Computed values

We ran DFT (PBEsol) on Ti$_{2}$Co$_{4}$IrPt in P4/mmm, no. 123 (1/1 superlattice) and found that its volume is 12 Å³/atom.
We ran DFT-LDA on Zr2Co in I4/mmm and found that its density of states within about 0.4 eV of the Fermi level is 1.310 states/eV per atom, its spin polarisation near the Fermi level is -4.18 % and its largest spin moment on one atom is 0.265 μB.